{"formula": "reaction AlH(CH3)2* → AlH(CH3)* + CH3* on Al-terminated RuAl(100) precovered with 6.5 CH3 per nm²", "case": "cell cross-section 1.07 nm^2", "xc": "rev-vdW-DF2", "remark": "this method puts whole depositions too far uphill; the layer rearranges into a higher form than its reference, and a lower one may exist", "energy change of the surface reaction, each species adsorbed on its own [eV]": 0.55}
{"formula": "F-terminated Ge(110) (one F per surface Ge atom)", "case": "etch step (*Ge)GeF3 + HF(g) → *GeH + GeF4(g) (HF breaking the last Ge-Ge back bond; once the site has reacted with 2 F2), supercell cross-section 1.36 nm²", "xc": "HSE06-D3(BJ)//r2SCAN+rVV10", "remark": "not checked against measurements; may include the relief of strain in an etched pit; other bonds change too", "ΔE (separated reactants → separated products) [eV]": -0.26, "energy of the adsorbed products relative to the separated reactants [eV]": -0.58, "desorption energy E_des of the volatile product [eV]": 0.33}
{"formula": "dissociation of adsorbed Ti(CH3)Cl3 into adsorbed Ti(CH2)Cl3 and H on Si/Ti-terminated C54 TiSi2(131) (a < b < c setting)", "xc": "rev-vdW-DF2", "remark": "this method puts whole depositions too far uphill", "energy change of the surface reaction, each species adsorbed on its own [eV]": -0.29}
{"formula": "CH3CHCH2* dissociation into CH3CHCH* + H* on ScSi(010) (Sc/Si termination, c < a < b setting)", "xc": "optB88-vdW//rev-vdW-DF2", "remark": "not checked against measurements", "energy change of the surface reaction, each species adsorbed on its own [eV]": -0.06}
{"formula": "reaction Hf(N(CH3)2)2(NH3)(Cp)* → Hf(HN(CH3)2)(N(CH3)2)(NH2)(Cp)* on Hf/N-terminated HfN(100)", "xc": "optB88-vdW//rev-vdW-DF2", "remark": "this method puts whole depositions too far uphill", "energy change of the surface reaction, each species adsorbed on its own [eV]": -0.52}
{"formula": "bare Pt(111)", "case": "reaction Cl* + H* → HCl (ligand's removal by adsorbed hydrogen; following HCl → Cl* + H*), 1.07 nm² cell", "xc": "r2SCAN+rVV10", "remark": "not checked against measurements; its electronic state is in doubt", "reaction energy to the separated products [eV]": 1.26, "ΔEr to the adsorbed product state, prior to desorption [eV]": 0.91, "desorption energy E_des (gaseous product) [eV]": 0.35}
{"formula": "amorphous SiO2 (densified)", "case": "reaction Si-O + HCl → Si-Cl + H-O of one molecule with one Si-O bond, for one 1.65 Å Si–O bond selected for low product energy, attacked Si coordinated by 4 O, leaving O by 2 Si, Si–O–Si angle 123°", "xc": "r2SCAN on r2SCAN+rVV10 geometries", "remark": "the same calculation in r2SCAN+rVV10 missed its lab check on reaction energies; the glass is a bond-switching model", "ΔE_rxn (vs. free molecule + empty glass, negative = favourable) [eV]": 0.01}
{"formula": "clean Ge(001) 2×1", "case": "reaction In (second layer) + Ge (top layer) → In (top layer) + Ge (second layer) (direct exchange between the top two layers; the two bonded atoms swap places directly, with no adatom or vacancy to help), periodic surface cell, 2.56 nm²", "xc": "RPBE//r2SCAN+rVV10", "remark": "not checked against measurements; the reference surface relaxed to a lower form", "energy change of the reaction [eV]": -0.46, "ΔEr to the product at the lowest-energy site found [eV]": -0.54}
{"formula": "the reaction Ni(iPr-dad)2* → Ni(iPr-dad)* + iPr-dad* on Ni/Si-terminated NiSi(010) (axes b < a < c)", "case": "iPr-dad: 1,4-diisopropyl-1,4-diazabutadiene", "xc": "RPBE//rev-vdW-DF2", "remark": "this method puts whole depositions too far uphill; the surface itself rearranges; may include a sideways shift of the top layer, which this method favours", "energy change of the surface reaction, each species adsorbed on its own [eV]": -2.58}
{"formula": "the reaction HCHO* → CH2* + O* on N-terminated ε-TaN(10-11)", "xc": "optB88-vdW//rev-vdW-DF2", "remark": "not checked against measurements", "energy change of the surface reaction, each species adsorbed on its own [eV]": -1.46}
{"formula": "the reaction Al(hfac)I2* → AlI2* + hfac* on Al/Cu-terminated η2-CuAl(001) (axes b < c < a)", "case": "hfac: hexafluoroacetylacetonate", "xc": "r2SCAN+rVV10//rev-vdW-DF2", "remark": "this method puts whole depositions too far uphill", "energy change of the surface reaction, each species adsorbed on its own [eV]": 0.36}
{"formula": "the reaction SiIN(CH3)2* → N(CH3)2* + SiI* on Mo/Si-terminated tetragonal MoSi2(110)", "xc": "RPBE//rev-vdW-DF2", "remark": "not checked against measurements; an adsorbate has partly split", "energy change of the surface reaction, each species adsorbed on its own [eV]": 0.14}
{"formula": "hydroxylated rutile SnO2(110) with 4.7 on-top OH and 4.7 bridging OH per square nanometre", "case": "reaction O-Sn(iPr)(NMe2)2* + H2O → O-Sn(iPr)(NMe2)(OH)* + HNMe2 (co-reactant's ligand exchange; following O-H* + Sn(iPr)(NMe2)3 → O-Sn(iPr)(NMe2)2* + HNMe2; the grafted Sn is bonded to one O of the surface), periodic surface cell, 1.29 nm²", "xc": "RPBE//r2SCAN+rVV10", "remark": "not checked against measurements; other bonds change too; sensitive to the slab's thickness", "ΔE_rxn from the separated reactants to the separated products [eV]": -0.69, "reaction energy ΔE, separated reactants → adsorbed products (before desorption) [eV]": -0.30, "desorption energy E_des (gaseous product) [eV]": -0.39}
{"formula": "the reaction CH2N* → CH2* + N* on Co/Si-terminated CoSi2(110)", "xc": "RPBE//rev-vdW-DF2", "remark": "not checked against measurements", "energy change of the surface reaction, each species adsorbed on its own [eV]": -0.02}
{"formula": "Ta3N5 in non-crystalline form", "case": "reaction Ta-N + HBr → Ta-Br + H-N of one molecule with one Ta-N bond, attack on Ta bonded to 6 N, cleaving one typical 2.18 Å bond to N that links 3 Ta, at 92° and 95° to that bond", "xc": "rev-vdW-DF2 on r2SCAN+rVV10 geometries", "remark": "the same calculation in r2SCAN+rVV10 missed its lab check on reaction energies; a learned potential made the glass; other bonds change too; the search is unsure in glasses with a metal; the molecule falls apart with no barrier; the attacked bond doesn't fully break; the energy may include a settling of the glass", "ΔE_rxn (vs. free molecule + empty glass, negative = favourable) [eV]": 1.97}
{"formula": "clean MgO(100)", "case": "ligand transfer O* + NbCl5 → O-NbCl4* + Cl*, which hands Cl to a top Mg atom (originally bonded to 5 O), 1.41 nm^2 surface supercell", "xc": "rev-vdW-DF2//r2SCAN+rVV10", "remark": "not checked against measurements; the ligand ends on another atom", "reaction energy from the separated reactants to the product [eV]": -1.07}